{"formula": "NdY3S6", "sg": "#11", "xc": "PBEsol", "shortest distance between two atoms [Å]": 2.638}
{"formula": "Sc6Se2S3", "sg": "#12", "case": "P atom occupying a S lattice site (site 2 of 2), 1 in every 9 substituted", "xc": "r²SCAN+SOC", "substitution energy [eV]": 0.51}
{"formula": "Ru2Sn3Pb", "sg": "#42", "xc": "PBEsol", "volume [Å³ per atom]": 19.7}
{"formula": "HfRu2Si2", "sg": "#139", "xc": "PET-OMAD-S (machine-learned potential)", "shear modulus (Hill average) [GPa]": 72.85, "Young's modulus (Hill average) [GPa]": 194.3, "elastic constant C11 [GPa]": 289.3, "elastic constant C12 [GPa]": 133.0, "elastic constant C13 [GPa]": 151.9, "elastic constant C33 [GPa]": 299.5}